Computed values

r2SCAN ΔSCF on r2SCAN+rVV10 geometries gives an O atom (in C2H6InO; bonded to H and In, and to Zn of the surface) of the adsorbed product of the step O-InEt2* + H2O → O-InEt(OH)* + C2H6 (earlier: InEt3 binds at O-H and loses Et as C2H6) on hydroxylated wurtzite ZnO(0001) (5.6 bridging OH/nm²) (adsorbed at an areal density of 0.92/nm²) (remark: its lab check passed, but had no case like this; the slab has an unscreened polarization field; the slab's own field lowers the top's lines by roughly 0.2 eV against the substrate's; the product may have lower forms) an E_B(O 1s) (adsorbate-free surface E_vac = 0, calibrated to one experimental line) of 534.65 eV, an O 1s CLS relative to the substrate component of 1.38 eV and an O 1s initial-state shift vs. the substrate line of 0.37 eV.
PBEsol ΔSCF on r2SCAN+rVV10 geometries predicts that an O atom (bonded to C, and to Al of the surface; O-C 1.24 Å, O-surface Al 1.95 Å) of intact adsorbed dicobalt hexacarbonyl tert-butylacetylene on bare α-Al2O3(0001) (coverage 0.73 per nm²) (remark: its lab check passed, but had no case like this; a bond of the surface opens; less sure, as electrons probably drifted into a level that the hole pulls down) has an E_B(O 1s) (adsorbate-free surface E_vac = 0, calibrated to one experimental line) of 537.78 eV and an O 1s CLS relative to the substrate component of 2.31 eV.
HSE06 ΔSCF on r2SCAN+rVV10 geometries predicts that a surface O atom (bonded to 2 Hf, and to Al of the adsorbate; level with the adsorbate-free surface's top heavy atom) beside intact adsorbed AlMe3 on bare m-HfO2(-111) surface (adsorbed at an areal density of 0.76/nm²) (remark: its lab check passed, but had no case like this) has an E_B(O 1s) (adsorbate-free surface E_vac = 0, calibrated to one experimental line) of 535.08 eV and an O 1s CLS relative to the substrate component of -0.40 eV.
HSE06 ΔSCF on r2SCAN+rVV10 geometries predicts that a surface O atom (bonded to 2 Si, and to Hf of the adsorbate; 2.0 Å below the adsorbate-free surface's top heavy atom; one of 2 alike) beside intact adsorbed HfF4 on SiO2 (amorphous, 4.1 surface F per nm²) (adsorbed at an areal density of 0.69/nm²) (remark: its lab check passed, but had no case like this; one small patch, and a learned potential made the glass; the surface is metastable, as it has a lower form) has an E_B(O 1s) (adsorbate-free surface E_vac = 0, calibrated to one experimental line) of 539.21 eV and an O 1s CLS relative to the substrate component of 0.41 eV.